Calculated properties

Calculations on a S–Mg defect pair (S_O–Mg_Hf) in monoclinic hafnia (charge -1, spin 1/2, on the O site with 3 Hf at a mean 2.08 Å, about C1 symmetry, nucleus: O with 3 Hf at 2.08 to 2.14 Å, 3.0 Å from the atom with the most spin) with r2SCAN on HSE06 geometries (remark: this charge is never the stable one) yield an oxygen-17 quadrupole coupling constant (QCC) of 1.53 MHz and a local spin population from Voronoi analysis of 0.031 electrons.